DFT results

- Sr4GeTeI2 (#10): DFT (PBEsol) (remark: doubtful: the gap is so narrow that the bands may be crossed or inverted) theoretical band gap Eg 0.02 eV
- Au4Sn3 (#139): HSE06 hybrid DFT atomic volume 21.8 A^3/atom
- In3Al2P2Sb3 (#160): PET-MAD-S 1.6 (machine-learned potential) single-crystal elastic constant C44 23.24 GPa, polycrystalline Poisson's ratio ν (Hill average) 0.299, empirical Vickers hardness estimate 3.795 GPa, longitudinal sound velocity vl (polycrystalline) 4.278 km/s, transverse elastic wave velocity in the polycrystal 2.292 km/s, θD from elastic constants 249.0 K
- Rb2NaP (#194), (0001)-plane biaxial strain: +1.5%, cell clamped out of plane: HSE06 hybrid DFT theoretical band gap Eg 0.76 eV